At the B3LYP-D4/C-PCM level, TS2, oxidation of Ga-As by H2O2 in water, cluster Ga(OH)2(H2O)-AsH2 (model of GaAs) (3 further explicit waters, etchant at 1 mol/L, multistep oxidation; at this point: Ga-O forms, As-O forms, Ga-As breaks and O-O breaks) shows a Ga-As distance (bond to the leaving group) of 2.471 Å, a magnitude of the imaginary frequency of 498 cm-1, a Ga-O distance (forming bond) of 3.133 Å and an angle between the forming bond and the bond to the leaving group of 111 degrees.